Simulation summary

Crystal; Symmetry; Theory; Density [g/cm³]; Energy above competing phases [meV/atom]; Cohesive energy [eV/atom]
CoNa4O3; Cc; r2SCAN; 2.87; -1; 3.58